Simulation summary

hydrogen-terminated silicon (111) with one hydrogen atom on each outermost silicon atom, O atom (in ClOS; bonded to S, and to Si of the surface) of reacted SOCl2 (split into ClOS (on Si) and Cl (on Si)), at a coverage of 0.87/nm²
functional: r2SCAN+rVV10
remark: other products may be lower
bond length d(O-S): 1.65 angstrom
adsorbate–surface O–Si bond length: 1.69 angstrom
height relative to the topmost heavy atom of the surface before adsorption: 1.7 angstrom